DFT results

The (110) surface of Y2PtAl (P4/mmm) (7.5 Å film) was studied in hybrid DFT (HSE06), where its N(E) within ~0.2 eV of E$_{F}$ equals 0.615 states/eV per atom.
Neutral antisite chromium on the manganese sublattice (site 1 of 2) in Mn$_{2}$CrGeS$_{6}$ (R3, no. 146) (supercell of 30 atoms) was studied in hybrid DFT (HSE06) (remark: doubtful: the run may have ended in a false, metastable or unconverged electronic or spin state), where its N(E) within ~0.4 eV of E$_{F}$ equals 0.178 states/eV per atom, its spin polarisation near the Fermi level equals 31.29 % and its total magnetization of the cell equals 27.38 μ_B.
Re$_{3}$Fe$_{3}$Ga$_{2}$ (Pmmm, no. 47) was studied in DFT (r2SCAN), where its V/N equals 14 Å^3/atom.
Ag$_{5}$Cu$_{4}$ (Fmmm, no. 69) was studied in DFT-PBEsol, where its compression modulus equals 133 GPa.
Within hybrid DFT (HSE06), manganese monoselenide (P6$_{3}$/mmc, no. 194) (remark: not the ground state) is found to have a magnetic moment of 2.5 μB per atom.
Y$_{2}$Se$_{2}$Te (Immm, no. 71) was studied in DFT (r2SCAN), where its average electron effective mass equals 0.41 m0.
Within hybrid DFT (HSE06), HfTiIr$_{2}$Ni$_{4}$Ge$_{4}$ (I4mm, no. 107) is found to have an E$_{form}$ of -0.4 eV per atom.
Within r2SCAN+rVV10, a neutral Te-on-W antisite (next to 6 Te) in WMoSeTe3 (Pmm2) (24-atom cell, from the pure elements) (remark: doubtful) is found to have a ΔE$_{f}$ of 2.9 eV.